| crystal | system | method | remark | result |
|---|---|---|---|---|
| baddeleyite (zirconium oxide) | complex formed by Mg substituting for Zr and F substituting for O, charge -1, on the O site with 3 Zr at 2.05 to 2.16 Å, atom: Mg with 6 O at 2.02 to 2.51 Å and 1 F at 2.17 Å, part of the defect | r²SCAN ΔSCF | such values missed their lab check, which had only other elements; the frozen core may make Mg's shifts 10 to 20% too large | Mg 2p core-level binding energy shift relative to substitutional Mg on the Zr site in charge state -2 0.39 eV; initial-state contribution to the Mg 2p core-level shift relative to substitutional Mg on the Zr site in charge state -2 0.35 eV; final-state contribution to the Mg 2p core-level shift relative to Mg on the Zr site in charge state -2 0.04 eV |
| B1 magnesium monoxide | complex formed by an O monovacancy and Ga substituting for Mg, charge +1, atom: Mg with 5 O at 2.02 to 2.08 Å, 2.2 Å from the defect | r²SCAN ΔSCF | such values missed their lab check, which had only other elements; the frozen core may make Mg's shifts 10 to 20% too large | change in magnesium 2p binding energy from its perfect-crystal value 0.41 eV; Mg 2p initial-state CLS vs. defect-free bulk 0.63 eV; final-state term of the Mg 2p CLS (referenced to the defect-free bulk) -0.22 eV |